{"compound": "SrMgGe", "space_group": "Pnma", "method": "r2SCAN", "bulk modulus [GPa]": 44}
{"compound": "tetragonal Ru₂GaV", "space_group": "P4/mmm, #123", "method": "MACE-MPA-0 (machine-learned potential)", "bulk modulus [GPa]": 238}
{"compound": "cubic SnIrSc", "space_group": "F4̄3m, #216", "method": "MACE-MPA-0 (machine-learned potential)", "bulk modulus [GPa]": 97}
{"compound": "tetragonal InNiZr₂", "space_group": "P4/mmm, #123", "method": "PBEsol", "bulk modulus [GPa]": 120}
{"compound": "orthorhombic Al₂GaAs₃", "space_group": "C222, #21", "method": "PBEsol", "bulk modulus [GPa]": 71}
{"compound": "TiV2", "space_group": "Cmmm", "method": "PET-OMat-S (machine-learned potential)", "bulk modulus [GPa]": 139}
{"compound": "monoclinic In₃HgCd₂Sb₃S₃", "space_group": "Cm, #8", "method": "PBEsol", "bulk modulus [GPa]": 46}
{"compound": "MgScIrPt", "space_group": "F-43m", "method": "r2SCAN", "bulk modulus [GPa]": 157}
{"compound": "orthorhombic AuTa", "space_group": "Pmma, #51", "method": "PET-OMat-S (machine-learned potential)", "bulk modulus [GPa]": 187}
{"compound": "tetragonal WHf₂Zr", "space_group": "P4/mmm, #123", "method": "PET-OMat-S (machine-learned potential)", "bulk modulus [GPa]": 101}
{"compound": "cubic ZrSr₆Se₈", "space_group": "Fm3̄m, #225", "method": "PET-OMAD-S (machine-learned potential)", "bulk modulus [GPa]": 42}
{"compound": "rhombohedral MgRb₄P₂", "space_group": "R3̄m, #166", "method": "SevenNet-0 (machine-learned potential)", "bulk modulus [GPa]": 13}
{"compound": "monoclinic LaAcRb₂Se₄", "space_group": "P2/m, #10", "method": "PBEsol", "bulk modulus [GPa]": 33}
{"compound": "KNaLiP", "space_group": "R3m", "method": "PBEsol", "bulk modulus [GPa]": 18}
{"compound": "orthorhombic NbMo₃", "space_group": "Cmcm, #63", "method": "PBEsol", "bulk modulus [GPa]": 257}
{"compound": "rhombohedral Cu₃Rh₂", "space_group": "R3̄m, #166", "method": "PBEsol", "bulk modulus [GPa]": 182}
{"compound": "cubic GaPdYMg", "space_group": "F4̄3m, #216", "method": "PET-MAD-S 1.6 (machine-learned potential)", "bulk modulus [GPa]": 75}
{"compound": "tetragonal CoIrSrB₂", "space_group": "I4̄m2, #119", "method": "MACE-MPA-0 (machine-learned potential)", "bulk modulus [GPa]": 85}
{"compound": "rhombohedral In₂YKBr₆", "space_group": "R3, #146", "method": "HSE06", "bulk modulus [GPa]": 12}
{"compound": "rhombohedral MgSiO₃", "space_group": "R32, #155", "method": "PBEsol", "bulk modulus [GPa]": 216, "observed": "MgSiO3 (akimotoite): bulk modulus = 212 GPa (adiabatic)"}
{"compound": "triclinic SiGe₃S₈", "space_group": "P1, #1", "method": "rVV10", "bulk modulus [GPa]": 19}
{"compound": "In2Al3As3Sb2", "space_group": "Imm2", "method": "PBEsol", "bulk modulus [GPa]": 58}
{"compound": "cubic In₂PdF₆", "space_group": "Fm3̄m, #225", "method": "LDA", "bulk modulus [GPa]": 31}
{"compound": "monoclinic SnCd₂O₄", "space_group": "C2/m, #12", "method": "PBEsol", "bulk modulus [GPa]": 81}